DFT results

We ran PET-OMAD-S (machine-learned potential) on Ti4Si3Ge (space group P2/m) (+4.5% uniaxial strain along [100], other dimensions held) and found that its strain energy per atom is 8.866 meV/atom and its uniaxial tensile stress (negative in compression) is 4.554 GPa.
When ordered Zr0.5Ti0.5Co (space group #225) ((111) plane strained biaxially by -0.8%) is calculated with EAM (force field), the cell volume per atom is 14.8 Å^3/atom.